Computed values

Crystal  Space group  Case  Theory  Remark  Result
V_O in a-In-Ga-Zn-O (In:Ga:Zn = 1:3:2)  -  -  r2SCAN  a learned potential made the glass; not checked against measurements  standard deviation over samples of the long-range migration barrier from the deepest site, charge +2 0.20 eV
titanium carbide  Fm-3m, No. 225  W diffusing by the vacancy mechanism, on Ti's site, paired with a vacancy of Ti  PBEsol on r2SCAN geometries  not checked against measurements; a lower, disordered structure isn't counted  E_b(solute–vacancy), with E_b > 0 for attraction -0.16 eV